Computed values

## molybdenite (MoS2) (No. 194), Rh(Mo)
r2SCAN+rVV10 results
remark: this charge state isn't settled
distance from the Rh atom to its nearest neighbour, S (charge +1): 2.33 Å
displacement of the Rh atom from the lattice site (charge +1): 0.26 Å